Simulation summary

* Pd5In (space group P-6m2): r2SCAN+SOC calculated energy band gap 0.0 eV